r2SCAN meta-GGA gives SnSbSe (Pmn2₁, orthorhombic) a density of 5.690 g/cm³, a ⟨dNN⟩ of 2.703 angstrom, a cell parameter a of 4.549 angstrom, a lattice constant b of 5.782 angstrom, a lattice constant c of 7.088 angstrom and a ⟨dNN⟩ (Sn site, 6-fold coordination) of 3.011 angstrom.

r2SCAN meta-GGA gives ordered AlW₀.₅Mo₀.₅ (Fm3̄m, cubic) a density of 9.211 g/cm³, a ⟨dNN⟩ of 2.693 angstrom, a cell parameter a of 6.220 angstrom and a ⟨dNN⟩ (Al site, 8-fold coordination) of 2.693 angstrom.

r2SCAN meta-GGA predicts that ZrRh₂Ag intermetallic (P4/mmm, tetragonal) has a density of 10.53 g/cm³, a ⟨dNN⟩ of 2.787 angstrom, a cell parameter a of 4.128 angstrom, a lattice constant c of 3.746 angstrom and a ⟨dNN⟩ (Ag site, 12-fold coordination) of 2.831 angstrom.

r2SCAN meta-GGA predicts that BaMgPd₂Al₂ intermetallic (P3̄m1, trigonal) has a density of 5.302 g/cm³, a ⟨dNN⟩ of 2.790 angstrom, a cell parameter a of 4.443 angstrom, a lattice constant c of 7.848 angstrom and a ⟨dNN⟩ (Pd site, 7-fold coordination) of 2.686 angstrom.

DFT (PBEsol) predicts that cobalt molybdenum nitride (CoMoN₂) (P6₃mc, hexagonal) has a density of 7.877 g/cm³, a ⟨dNN⟩ of 1.930 angstrom, a cell parameter a of 2.824 angstrom, a lattice constant c of 11.16 angstrom and a ⟨dNN⟩ (Co site, 4-fold coordination) of 1.939 angstrom.

DFT (PBEsol) predicts that Pb3HgSnTe5 (R3m) has a density of 8.303 g/cm³, a ⟨dNN⟩ of 3.133 angstrom, a cell parameter a of 4.481 angstrom, a lattice constant c of 54.47 angstrom and a ⟨dNN⟩ (Hg site, 6-fold coordination) of 3.060 angstrom.

r2SCAN meta-GGA predicts that TiGeO₄ (I4̄m2, tetragonal) (1/1 SL) has a density of 4.627 g/cm³, a ⟨dNN⟩ of 1.897 angstrom, a cell parameter a of 3.709 angstrom, a lattice constant c of 9.628 angstrom, an average bond length from Ti to its 6 closest atoms of 1.954 angstrom and an average bond length from Ge to its 6 closest atoms of 1.894 angstrom.

r2SCAN+D3(BJ) gives zirconium titanium selenide (ZrTi₂Se₆) (P3̄m1, trigonal) a density of 5.294 g/cm³, a ⟨dNN⟩ of 2.597 angstrom, a cell parameter a of 3.629 angstrom, a lattice constant c of 18.17 angstrom and a ⟨dNN⟩ (Ti site, 6-fold coordination) of 2.567 angstrom.